## AgH<sub>4</sub>Li<sub>3</sub>S<sub>2</sub>Se<sub>2</sub> (P2), 2/2 superlattice
PBEsol results
E<sub>form</sub>: -0.55 eV/atom

## FeIr4ZnGa2 (P4/mmm)
PBEsol results
elastic stiffness constant C<sub>11</sub>: 400.1 GPa
elastic stiffness constant C<sub>12</sub>: 154.9 GPa
elastic stiffness constant C<sub>13</sub>: 201.8 GPa
elastic stiffness constant C<sub>33</sub>: 354.4 GPa
elastic stiffness constant C<sub>44</sub>: 125.6 GPa
ν (Hill average): 0.323

## Cd2MgSe2Te (Imm2)
EV93 results
orientationally averaged effective hole mass (harmonic average): 0.382 m0

## At<sub>2</sub>Pb, 2D sheet
rev-vdW-DF2 results
electron affinity χ: 4.03 eV

## LiSeSmTe (R3m), 1/1 superlattice
r2SCAN results
atomic volume: 27.2 Å³ per atom

## MoRh<sub>2</sub>Ta (P4/mmm), 1/1 superlattice
HSE06 results
DOS within ~0.4 eV of E<sub>F</sub>: 0.545 states/eV per atom

## GeMoO<sub>2</sub> (R-3m)
PBEsol results
calculated energy gap: 0.00 eV

## GeSSe (Pc), 1/1 superlattice
MACE-MPA-0+D3(BJ) (machine-learned potential) results
E<sub>form</sub>: -0.33 eV/atom